At the r2SCAN meta-GGA level, CuIr2La2Si3 (Amm2) (remark: metallic, and in good metals electrons carry most of the heat) shows a bulk over shear modulus of 1.60, a longitudinal sound speed of 5.18 km/s, a transverse sound speed of 3.03 km/s, a mean sound speed of 3.36 km/s, a Debye temperature of 376 K and a minimum lattice thermal conductivity of 0.88 W/(m K).
According to r2SCAN meta-GGA, Ge3Sc2 (Immm) (remark: metallic, and in good metals electrons carry most of the heat) has a bulk over shear modulus of 1.80, a longitudinal sound speed of 5.32 km/s, a transverse sound speed of 3.00 km/s, a mean sound speed of 3.34 km/s, a Debye temperature of 374 K and a minimum lattice thermal conductivity of 0.89 W/(m K).
According to r2SCAN meta-GGA, Y3NbPd12 (P4/mmm) (remark: metallic, and in good metals electrons carry most of the heat) has a bulk over shear modulus of 2.13, a longitudinal sound speed of 4.92 km/s, a transverse sound speed of 2.64 km/s, a mean sound speed of 2.95 km/s, a Debye temperature of 344 K and a minimum lattice thermal conductivity of 0.87 W/(m K).
At the r²SCAN+rVV10 level, GeIn2Te4Y (P2/m) (remark: metallic, and in good metals electrons carry most of the heat) shows a bulk over shear modulus of 1.83, a longitudinal sound speed of 3.48 km/s, a transverse sound speed of 1.96 km/s, a mean sound speed of 2.18 km/s, a Debye temperature of 208 K and a minimum lattice thermal conductivity of 0.42 W/(m K).
At the r²SCAN+U level, Nb3O8V (Cm) shows a bulk over shear modulus of 2.81, a longitudinal sound speed of 6.86 km/s, a transverse sound speed of 3.37 km/s, a mean sound speed of 3.78 km/s, a Debye temperature of 475 K and a minimum lattice thermal conductivity of 1.3 W/(m K).
According to r2SCAN meta-GGA, Hf2NbRh (P4/mmm) (remark: metallic, and in good metals electrons carry most of the heat) has a bulk over shear modulus of 3.39, a longitudinal sound speed of 4.18 km/s, a transverse sound speed of 1.92 km/s, a mean sound speed of 2.17 km/s, a Debye temperature of 244 K and a minimum lattice thermal conductivity of 0.64 W/(m K).
At the r2SCAN meta-GGA level, GaLaPt2Si (P4/nmm) (remark: metallic, and in good metals electrons carry most of the heat) shows a bulk over shear modulus of 3.49, a longitudinal sound speed of 4.21 km/s, a transverse sound speed of 1.92 km/s, a mean sound speed of 2.16 km/s, a Debye temperature of 242 K and a minimum lattice thermal conductivity of 0.63 W/(m K).
At the r2SCAN meta-GGA level, AlCu3Pd4 (I4/mmm) (remark: metallic, and in good metals electrons carry most of the heat) shows a bulk over shear modulus of 3.27, a longitudinal sound speed of 4.97 km/s, a transverse sound speed of 2.32 km/s, a mean sound speed of 2.61 km/s, a Debye temperature of 328 K and a minimum lattice thermal conductivity of 0.95 W/(m K).
According to r2SCAN meta-GGA, Nd2(HPO3)3·H2O (P21/c) has a bulk over shear modulus of 1.94, a longitudinal sound speed of 4.96 km/s, a transverse sound speed of 2.74 km/s, a mean sound speed of 3.06 km/s, a Debye temperature of 399 K and a minimum lattice thermal conductivity of 1.1 W/(m K).
At the r2SCAN meta-GGA level, Ba8In2Sn (C2/m) (remark: metallic, and in good metals electrons carry most of the heat) shows a bulk over shear modulus of 1.63, a longitudinal sound speed of 2.40 km/s, a transverse sound speed of 1.39 km/s, a mean sound speed of 1.55 km/s, a Debye temperature of 128 K and a minimum lattice thermal conductivity of 0.22 W/(m K).
At the r2SCAN meta-GGA level, h-InO3Tb shows a bulk over shear modulus of 2.49, a longitudinal sound speed of 5.71 km/s, a transverse sound speed of 2.92 km/s, a mean sound speed of 3.27 km/s, a Debye temperature of 403 K and a minimum lattice thermal conductivity of 1.1 W/(m K).
According to r²SCAN+rVV10, AuZrF6 (P-1) has a bulk over shear modulus of 2.77, a longitudinal sound speed of 2.96 km/s, a transverse sound speed of 1.46 km/s, a mean sound speed of 1.64 km/s, a Debye temperature of 199 K and a minimum lattice thermal conductivity of 0.54 W/(m K).
At the r2SCAN meta-GGA level, TiTaW (P3m1) (remark: metallic, and in good metals electrons carry most of the heat) shows a bulk over shear modulus of 2.65, a longitudinal sound speed of 4.71 km/s, a transverse sound speed of 2.36 km/s, a mean sound speed of 2.65 km/s, a Debye temperature of 308 K and a minimum lattice thermal conductivity of 0.80 W/(m K).
At the r²SCAN+U level, Ca2MnO6Ti (P21/c) shows a bulk over shear modulus of 1.70, a longitudinal sound speed of 8.96 km/s, a transverse sound speed of 5.15 km/s, a mean sound speed of 5.72 km/s, a Debye temperature of 772 K and a minimum lattice thermal conductivity of 2.2 W/(m K).
At the r2SCAN meta-GGA level, Mg4O9V2 (P-3c1) shows a bulk over shear modulus of 2.37, a longitudinal sound speed of 8.30 km/s, a transverse sound speed of 4.31 km/s, a mean sound speed of 4.83 km/s, a Debye temperature of 669 K and a minimum lattice thermal conductivity of 2.0 W/(m K).
At the r2SCAN meta-GGA level, BaMg2P2 (I4/mmm) shows a bulk over shear modulus of 1.89, a longitudinal sound speed of 4.91 km/s, a transverse sound speed of 2.73 km/s, a mean sound speed of 3.05 km/s, a Debye temperature of 314 K and a minimum lattice thermal conductivity of 0.69 W/(m K).
At the r2SCAN meta-GGA level, AlCuSc (P-62m) (remark: metallic, and in good metals electrons carry most of the heat) shows a bulk over shear modulus of 2.09, a longitudinal sound speed of 6.14 km/s, a transverse sound speed of 3.32 km/s, a mean sound speed of 3.70 km/s, a Debye temperature of 433 K and a minimum lattice thermal conductivity of 1.1 W/(m K).
At the r2SCAN meta-GGA level, Ti3NiAl2C (Fd-3m) (remark: metallic, and in good metals electrons carry most of the heat) shows a bulk over shear modulus of 1.46, a longitudinal sound speed of 8.20 km/s, a transverse sound speed of 4.90 km/s, a mean sound speed of 5.43 km/s, a Debye temperature of 683 K and a minimum lattice thermal conductivity of 1.8 W/(m K).
According to r2SCAN meta-GGA, AgHfKS3 (P21/m) has a bulk over shear modulus of 2.01, a longitudinal sound speed of 3.48 km/s, a transverse sound speed of 1.90 km/s, a mean sound speed of 2.12 km/s, a Debye temperature of 221 K and a minimum lattice thermal conductivity of 0.49 W/(m K).
According to r²SCAN+U, Fe3MnO16P4 (Pm) has a bulk over shear modulus of 1.18, a longitudinal sound speed of 5.91 km/s, a transverse sound speed of 3.73 km/s, a mean sound speed of 4.10 km/s, a Debye temperature of 542 K and a minimum lattice thermal conductivity of 1.5 W/(m K).
At the r2SCAN meta-GGA level, AgAuHf4 (P4/mmm) (remark: metallic, and in good metals electrons carry most of the heat) shows a bulk over shear modulus of 2.12, a longitudinal sound speed of 3.93 km/s, a transverse sound speed of 2.11 km/s, a mean sound speed of 2.36 km/s, a Debye temperature of 257 K and a minimum lattice thermal conductivity of 0.61 W/(m K).
At the r2SCAN meta-GGA level, Au4LaY (C2/m) (remark: metallic, and in good metals electrons carry most of the heat) shows a bulk over shear modulus of 3.46, a longitudinal sound speed of 2.80 km/s, a transverse sound speed of 1.28 km/s, a mean sound speed of 1.44 km/s, a Debye temperature of 152 K and a minimum lattice thermal conductivity of 0.37 W/(m K).
According to r2SCAN meta-GGA, Pd2PtSn3Y3 (P-62m) (remark: metallic, and in good metals electrons carry most of the heat) has a bulk over shear modulus of 2.03, a longitudinal sound speed of 4.51 km/s, a transverse sound speed of 2.46 km/s, a mean sound speed of 2.74 km/s, a Debye temperature of 293 K and a minimum lattice thermal conductivity of 0.67 W/(m K).
According to r2SCAN meta-GGA, NASICON-type O12P3RbSn2 has a bulk over shear modulus of 1.13, a longitudinal sound speed of 5.65 km/s, a transverse sound speed of 3.60 km/s, a mean sound speed of 3.96 km/s, a Debye temperature of 496 K and a minimum lattice thermal conductivity of 1.3 W/(m K).